DFT results

dissociative electron attachment to gas-phase CH3CCl3 giving CCl3CH2⁻ (a weakly bound complex of fragments) + H, parent molecule: 1,1,1-trichloroethane by B2GP-PLYP-D3(BJ)//ωB97X-D3(BJ) (remark: not checked against measurements) → thermochemical threshold at 0 K 0.85 eV
gas-phase reaction CaI2 → CaI + I by a collision-limit estimate on CCSD(T)//PBE0-D3(BJ) (remark: not checked against measurements) → log10 of an upper bound on the high-pressure rate constant in s⁻¹ at 200 °C -22.3, log10 of an upper bound on the high-pressure rate constant in s⁻¹ at 300 °C -15.6, log10 of an upper bound on the high-pressure rate constant in s⁻¹ at 400 °C -10.8
tetragonal BaTiO3 in P4mm, interstitial Mg by DFT (r2SCAN) (remark: the perfect host is probably unstable at 0 K) → net atomic charge of Mg from Bader analysis, defect charge state +2 1.71 e
single Mo adatom on a single pseudomorphic layer of Pt on Ir(111) by RPBE (remark: the same calculation in r2SCAN+rVV10 missed its lab check on metal adatoms; functionals disagree on its spin; the added element's arrangement is assumed) → ΔE_ads from the free atom (negative = exothermic) -2.965 eV
atomic O adlayer on Si-terminated NiSi2(111), slab cell with a surface area of 1.15 nm² by r²SCAN+rVV10//rev-vdW-DF2 (remark: not checked against measurements; the surface itself rearranges; lies above a mixture of thinner and denser layers in rev-vdW-DF2) → E_form per adsorbate (mean, 5.2 nm⁻², O2(g) reference) -2.70 eV, E_form per adsorbate (mean, 7.8 nm⁻², O2(g) reference) -2.89 eV
Ru(PF3)5* dissociation into Ru(PF3)4* and PF3* on I-precovered Ru(0001) (2.5 I/nm²), slab cell with a surface area of 1.59 nm² by r²SCAN+rVV10//rev-vdW-DF2 (remark: the same calculation in rev-vdW-DF2 missed its lab check on clean surfaces' barriers; the layer has a lower arrangement that the search missed; the search may have missed a lower arrangement of the layer; the saddle is mainly another motion than the bond's breaking; a reactant or product has no intact minimum; further bonds break past the saddle) → energy barrier for the surface reaction from the adsorbed initial state 0.34 eV, apparent activation energy relative to the gas-phase reactant -0.63 eV
BO on Si-terminated TaSi2(10-12) by r²SCAN+rVV10//rev-vdW-DF2 (remark: the same calculation in rev-vdW-DF2 missed its lab check) → E_f [BH3(g)/H2O(g)/H2(g) reference] -1.82 eV
wolfram in Im-3m, isolated 1.75 nm thick (100) slab, 11-layer slab at 300 K, current in the [001] direction by DFT (r2SCAN) (remark: not checked against measurements) → G_ball/W 15.6 G₀/nm, ballistic Landauer conductance per cross-sectional area G/A 0.695 ×10¹⁵ S/m², area-normalized ballistic conductance relative to bulk 0.794, electrical conductivity normalized to the bulk value for the same constant relaxation time 0.386
the reaction CHCHCHCHCH* + O* → CHCHCCHCH* + OH* on Ni(111) by r²SCAN+rVV10//rev-vdW-DF2 (remark: the same calculation in rev-vdW-DF2 missed its lab check) → activation energy E_a (reference: reactants adsorbed separately) 1.03 eV
the gas-phase dissociative ionization e⁻ + Si2H5 → SiH2 + SiH3⁺ + 2 e⁻ by PBE0-D3(BJ)//ωB97X-D3(BJ) (remark: not checked against measurements) → thermochemical threshold at 0 K 10.83 eV
bare Mo(110), ordered monolayer of the sulfonic acid C4H10O3S (R-SO3H → RSO3* + ½ H2, R = butyl) by BEEF-vdW on rev-vdW-DF2 geometries (remark: not checked against measurements; a small difference, which magnifies errors) → grafting energy per additional molecule between grafting densities of 3.58 and 4.09 nm⁻² (negative = favourable) -2.9 eV, grafting energy per additional molecule between grafting densities of 4.09 and 4.77 nm⁻² (negative = favourable) -1.6 eV
amorphous HfO2 with 6.7 OH/nm², tetrakis(dimethylamido)hafnium adsorbed on a full inhibitor layer of trichloro(propyl)silane (bound by Si(nPr)Cl3 + H* → SiC3H7Cl2* + HCl; 2.5 per nm²), in-plane cell area 1.19 nm² by ωB97M-V//r²SCAN+rVV10 (remark: not checked against measurements; one patch of a glass that a learned potential made) → adsorption energy of the intact molecule, negative when bound -1.06 eV
SiH3OC(CF3)(CHC(CF3)(O))* → SiH2OC(CF3)(CHC(CF3)(O))* + H* on Rh(211) by RPBE//rev-vdW-DF2 (remark: not checked against measurements) → ΔE of reaction with adsorbates at infinite separation -0.72 eV
gas-phase reaction SnMe3(NEtMe) → SnMe3 + NEtMe by a collision-limit estimate on ωB97M-V//PBE0-D3(BJ) (remark: not checked against measurements) → log10 of an upper bound on the high-pressure rate constant in s⁻¹ at 200 °C -9.4, log10 of an upper bound on the high-pressure rate constant in s⁻¹ at 300 °C -4.4, log10 of an upper bound on the high-pressure rate constant in s⁻¹ at 400 °C -0.8
Sb-doped SnO2 (P42/mnm, 2.08% of Sn sites substituted, 5.7×10²⁰ cm⁻³), regularly spaced neutral dopants, constrained to the pristine r2SCAN cell, no SO coupling by LAK on r²SCAN geometries (remark: not checked against measurements) → electron–dopant coupling strength (RMS matrix element × cell volume, Δk = 0.57 Å⁻¹, 1.07 eV from the CB edge) 120 eV Å³
surface reaction Al(C2H5)2* + ScI3* ⟶ Al(C2H5)2I* + ScI2* on the Al/Sc-terminated Al3Sc(111) slab by harmonic transition-state theory on r²SCAN+rVV10//rev-vdW-DF2 (remark: the same calculation in rev-vdW-DF2 missed its lab check on barriers; an adsorbate has partly split; a lower path, on which other bonds change too, may exist) → log10 of the reverse reaction rate per site in s⁻¹ at unit coverages and 300 °C 7.4